Q: What does DFT (r2SCAN) give for tetragonal CuLiN₂Sr₂ (space group P4₂/mnm)?
A: The conduction-band density-of-states effective mass is 0.68 m0, the 300 K effective density of conduction-band states NC is 1.4e+19 cm⁻³, the ΔE to next CB is 0.38 eV, the effective hole mass is 1.8 m0, the valence band DOS mass is 1.8 m0 and the valence-band effective DOS at 300 K is 6e+19 cm⁻³.

Q: What does DFT (r2SCAN) give for rhombohedral KLi₆O₆Sb (space group R3̄m)?
A: The conduction-band density-of-states effective mass is 0.52 m0, the 300 K effective density of conduction-band states NC is 9.4e+18 cm⁻³, the ΔE to next CB is 3.29 eV, the effective hole mass is 1.8 m0, the valence band DOS mass is 2.0 m0 and the valence-band effective DOS at 300 K is 7.1e+19 cm⁻³.